Computed values

HSE06 gives Ni2Cu2Al3 [I4mm] (+1.2% biaxial strain in the (001) plane) a near-Fermi-level density of states (DOS, window half-width ≈ 0.2 eV) of 0.248 states/eV per atom, a strain energy E_s of 1.377 meV per atom and an average of the two in-plane principal stresses (tension taken as positive) of 1.436 GPa. PBEsol predicts that Ni2IrV2Si4 [P3m1, no. 156] (uniaxial strain ε = -1% along [0001]) has an average volume per atom of 14 Å^3/atom.